| Formula | System | Method | Remark | Free-surface segregation energy from a substitutional site in bulk Cu (negative if bound) (solute at its most stable site on either fracture surface) [eV] |
|---|---|---|---|---|
| Nb segregated at the Σ3 (111)[1$\bar{1}$0] symmetric tilt grain boundary in fcc Cu | 0.66 nm² per solute atom | r²SCAN | not checked against measurements | -0.05 |